DFT results

r2SCAN+rVV10 run on zinc telluride (111)B/antimony telluride (0001) stack finished: work of interfacial separation = 0.374 J/m2, shortest interatomic distance across the interface = 2.70 Å, interface dipole Δ = 1.36 eV
r2SCAN meta-GGA run on SrPtGa in Pnma finished: ΔHf = -0.9 eV/atom